With r2SCAN+rVV10, we obtain for Hg$_8$Mg$_2$S$_9$Se (space group C2) a ΔH$_f$ of -0.5 eV atom⁻¹. Calculations on As$_2$B$_9$KP$_8$ (space group C222) with DFT (r2SCAN) yield a ΔH$_f$ of -0.4 eV atom⁻¹. With r2SCAN+D4, we obtain for LaSbSe4 (space group P21/m) a ΔH$_f$ of -1.0 eV atom⁻¹. Calculations on N$_5$Si$_4$ (space group C2/m) with DFT (r2SCAN) yield a ΔH$_f$ of -1.2 eV atom⁻¹. With r2SCANh, we obtain for La2AlN3 (space group C2/c) a ΔH$_f$ of -1.6 eV atom⁻¹. With DFT (r2SCAN), we obtain for MnNi$_2$Pd$_3$ (space group P$\bar{3}$m1) a ΔH$_f$ of -0.2 eV atom⁻¹. Calculations on Sn3O4 (space group P21/c) with r2SCAN+rVV10 yield a ΔH$_f$ of -1.6 eV atom⁻¹. Experimentally, Au3Cu (phase not stated) has a formation enthalpy of -16.1 kJ/mol (298 K). Calculations on Au$_3$Cu (space group I$\bar{4}$3m) with DFT (r2SCAN) yield a ΔH$_f$ of 0.0 eV atom⁻¹. With DFT (r2SCAN), we obtain for MgO$_3$Pb (space group R3c) a ΔH$_f$ of -1.8 eV atom⁻¹. Calculations on CuNb2O6 (space group C2/c) with hybrid DFT (HSE06) yield a ΔH$_f$ of -2.3 eV atom⁻¹. Calculations on N$_2$Ti$_3$ (space group R$\bar{3}$c) with DFT (r2SCAN) yield a ΔH$_f$ of -1.6 eV atom⁻¹. With DFT (r2SCAN), we obtain for NaNi18CuIn41 (space group P1) a ΔH$_f$ of -0.2 eV atom⁻¹. With DFT (r2SCAN), we obtain for Al$_7$Ge$_{33}$ (space group P$\bar{3}$) a ΔH$_f$ of 0.1 eV atom⁻¹. With DFT (r2SCAN), we obtain for HfK$_2$O$_4$ (space group C2/c) a ΔH$_f$ of -2.3 eV atom⁻¹. With DFT (r2SCAN), we obtain for NTi$_6$ (space group P$\bar{3}$1m) a ΔH$_f$ of -0.6 eV atom⁻¹. With DFT-PBEsol, we obtain for AsC$_3$Zr$_4$ (space group P6$_3$/mmc) a ΔH$_f$ of -1.0 eV atom⁻¹.